Calculated properties

wurtzite AlN(0001) film sandwiched between Ti-terminated TiN(111) electrodes under short-circuit conditions, 8 cation planes thick, rock-salt TiN strained to fit the film, abrupt single-domain model, with 1/3 N added for each outermost cation at its top interface, polarized toward the top interface; spin-polarized r2SCAN+rVV10 on geometries relaxed without spin (remark: not checked against measurements; includes any change in the interface's reconstruction); energy change from the stoichiometric interface (relative to N2 at 0 K, uncorrected): -2.18 eV per N added
short-circuited Ru(0001)/wurtzite AlN(0001)/Ru(0001) capacitor, 8 cation planes thick, hcp Ru strained to fit the film, abrupt single-domain model, with 2/3 N added for each outermost cation at its top interface, polarized away from the top interface; PBEsol with a finer k-mesh on r2SCAN+rVV10 geometries (remark: not checked against measurements; includes any change in the interface's reconstruction); energy change from the stoichiometric interface (relative to N2 at 0 K, uncorrected): 0.22 eV per N added